Computed values

- Heusler FeCo2Ga: HSE density of states within about 0.2 eV of the Fermi level 0.566 states/eV per atom, spin polarisation near the Fermi level -55.96 %, largest spin moment on one atom 3.085 μB